Simulation summary

Compound & Space group & System & Functional & Result \\
\hline
Ni5SiO10B2 & Pnma & double counting: following, bands: r2scan, kelvin: 600 & r²SCAN+DMFT at 600 K & share of one kind of magnetic ion in the states at the poorer edge of the gap by DMFT 50 % \\
NiMg3O4 & I4/mmm & double counting: following, bands: r2scan, kelvin: 600 & r²SCAN+DMFT at 600 K & share of one kind of magnetic ion in the states at the poorer edge of the gap by DMFT 62 % \\
nickel selenate & Cmcm & - & r²SCAN+DMFT at 600 K & share of one kind of magnetic ion in the states at the poorer edge of the gap by DMFT 0.00 % \\
nickel sulfate & Cmcm & double counting: following, bands: r2scan, kelvin: 600 & r²SCAN+DMFT at 600 K & share of one kind of magnetic ion in the states at the poorer edge of the gap by DMFT 65 % \\
1T-NiLi2O2 & - & - & r²SCAN+DMFT at 600 K & share of one kind of magnetic ion in the states at the poorer edge of the gap by DMFT 48 % \\
Ti2GeO6 & Ibam & - & r²SCAN+DMFT at 600 K & share of one kind of magnetic ion in the states at the poorer edge of the gap by DMFT 0.00 % \\
spinel nickel germanate & - & - & r²SCAN+DMFT at 600 K & share of one kind of magnetic ion in the states at the poorer edge of the gap by DMFT 0.00 % \\
FeMg3O4 & C2/m & - & PBEsol+DMFT at 600 K & share of one kind of magnetic ion in the states at the poorer edge of the gap by DMFT 87 % \\
Ni5(SeO3)4Br2 & P-1 & - & PBEsol+DMFT at 600 K & share of one kind of magnetic ion in the states at the poorer edge of the gap by DMFT 43 % \\
Ti2YO5 & Pmn2_1 & - & r²SCAN+DMFT at 600 K & share of one kind of magnetic ion in the states at the poorer edge of the gap by DMFT 34 % \\
Co7O12As2 & Imma & - & PBEsol+DMFT at 600 K & share of one kind of magnetic ion in the states at the poorer edge of the gap by DMFT 0.00 %; mean lasting moment of the Co atoms by DMFT 2.87 μB \\
double perovskite WFeCa2O6 & P2_1/c & - & PBEsol+DMFT at 600 K & share of one kind of magnetic ion in the states at the poorer edge of the gap by DMFT 6 % \\